Computed values

Formula & Space group & System & Method & Result \\
\hline
hexagonal Mn₂CuCoGe₂ & P6̄m2, No. 187 & +0.8% uniaxial strain along [1-100] & DFT (PBE) & lattice constant a 4.131 Å; unit cell dimension c 5.267 Å; mass density 8.105 g/cm³; avg. NN distance r_NN 2.448 Å; minimum first-shell distance around Mn 2.596 Å; distance from Mn to its farthest first-shell neighbor 2.748 Å \\
In3PAs2 & Imm2 & - & DFT (PBE) & lattice constant a 4.320 Å; lattice parameter b 12.96 Å; unit cell dimension c 6.109 Å; mass density 5.100 g/cm³; avg. NN distance r_NN 2.617 Å \\